monoclinic TiNiKS<sub>3</sub> (space group P2<sub>1</sub>/m, no. 11); r²SCAN; largest atomic moment 0.75 μB; magnetisation 0.00 T; lead of parallel spins over the best other order -25 meV per magnetic atom